{"compound": "L12 MgPt3", "method": "GGA-PBEsol", "magnetization M [Bohr magnetons per atom]": 0.00}
{"compound": "ScGa(BO3)2", "space_group": "R-3", "method": "HSE", "magnetization M [Bohr magnetons per atom]": 0.00}
{"compound": "Hf2AlSi", "space_group": "#38", "method": "r²SCAN", "magnetization M [Bohr magnetons per atom]": 0.00}
{"compound": "Hf2CoAl3", "space_group": "#166", "method": "r²SCAN", "magnetization M [Bohr magnetons per atom]": 0.00}
{"compound": "Cs4Fe2O5", "space_group": "#15", "method": "r²SCAN+U", "magnetization M [Bohr magnetons per atom]": 0.00}
{"compound": "Y3Pt2Ga9", "space_group": "Immm", "method": "r²SCAN", "magnetization M [Bohr magnetons per atom]": 0.00}
{"compound": "Ti3Pd12Cd", "space_group": "#123", "method": "r²SCAN", "magnetization M [Bohr magnetons per atom]": 0.00}
{"compound": "LaSb3Te6", "space_group": "#11", "method": "r²SCAN+rVV10", "magnetization M [Bohr magnetons per atom]": 0.00}
{"compound": "BaAg2GeTe4", "space_group": "#121", "method": "r²SCAN", "magnetization M [Bohr magnetons per atom]": 0.00}
{"compound": "CaMnZr2O6", "space_group": "#146", "method": "r²SCAN+U", "magnetization M [Bohr magnetons per atom]": 0.00}
{"compound": "Sb2OSe2", "space_group": "#12", "method": "r²SCAN+D4", "magnetization M [Bohr magnetons per atom]": 0.00}
{"compound": "ScTe7S16", "space_group": "#166", "method": "HSE06+D3", "magnetization M [Bohr magnetons per atom]": 0.00}
{"compound": "YRuAl", "space_group": "#62", "method": "r²SCAN+rVV10", "magnetization M [Bohr magnetons per atom]": 0.00}
{"compound": "Sr2As", "space_group": "I4/mmm", "method": "r²SCAN+rVV10", "magnetization M [Bohr magnetons per atom]": 0.00}
{"compound": "Lu2Zr2O7", "space_group": "#12", "method": "r²SCAN+rVV10", "magnetization M [Bohr magnetons per atom]": 0.00}
{"compound": "Ba4Y2O7", "space_group": "#14", "method": "r²SCAN", "magnetization M [Bohr magnetons per atom]": 0.00}
{"compound": "PbCu3S4", "space_group": "I-42m", "method": "r²SCAN", "magnetization M [Bohr magnetons per atom]": 0.00}
{"compound": "BaZnS2", "space_group": "#62", "method": "r²SCAN", "magnetization M [Bohr magnetons per atom]": 0.00}
{"compound": "Ga16Sn7TcO32", "space_group": "Cm", "method": "r²SCAN", "remark": "the magnetic order is undecided", "magnetization M [Bohr magnetons per atom]": 0.09}
{"compound": "CaGa2Si2O8", "space_group": "#15", "method": "r²SCAN", "magnetization M [Bohr magnetons per atom]": 0.00}
{"compound": "Rb2HfF6", "space_group": "#164", "method": "r²SCAN", "magnetization M [Bohr magnetons per atom]": 0.00}
{"compound": "BaPuO3", "space_group": "#62", "method": "r²SCAN", "remark": "the magnetic order is undecided", "magnetization M [Bohr magnetons per atom]": 0.80}
{"compound": "Cu3Mo2O10", "space_group": "#14", "method": "r²SCAN", "remark": "the magnetic order is undecided", "magnetization M [Bohr magnetons per atom]": 0.07}
{"compound": "Ho2GaSb4", "space_group": "#115", "method": "r²SCAN+rVV10", "remark": "4f moments left out", "magnetization M [Bohr magnetons per atom]": 0.00}